Calculations on In4S4TeSe (space group C2/m) with PET-MAD-S 1.6 (machine-learned potential) yield a formation energy of -0.62 eV/atom.
With vdW-DF-cx, we obtain for Pt7Ni2 (space group P-31m) a magnetic moment of 0.37 μB/atom.
With HSE06, we obtain for AlGa3TiO8 (space group Cm) (at 10 GPa) a computed smallest direct gap of 4.480 eV.
Calculations on Pb3Si5 (space group R3m) with LDA yield a lowest optical phonon at the zone centre (negative if imaginary) of 35.59 cm⁻¹.